First-principles data

Calculations on the reaction Al(CH3)2ClI* + Cu* → Al(CH3)ClI* + Cu(CH3)* on Al/Cu-terminated θ-CuAl2(101) with rev-vdW-DF2 yield an Al–C distance in the transition state, breaking bond of 2.56 Å, a C-Cu bond length in the transition state (forming bond) of 2.03 Å, a magnitude of the imaginary frequency at the transition state in the rigid-slab approximation of 113 1/cm, a total net Bader charge of the adsorbed species in the TS geometry of -1.33 e and a ZPE(TS) − ZPE(reactant state) of -0.02 eV.

With rev-vdW-DF2, we obtain for dissociation of adsorbed Al(CH₃)Br into adsorbed AlBr and CH₃ on the Al-terminated (110) surface of D0₂₃ ZrAl₃ an Al–C distance in the transition state, breaking bond of 2.51 Å, a magnitude of the imaginary frequency at the transition state in the rigid-slab approximation of 83 1/cm, a total net Bader charge of the adsorbed species in the TS geometry of -0.83 e and a ZPE(TS) − ZPE(reactant state) of -0.01 eV.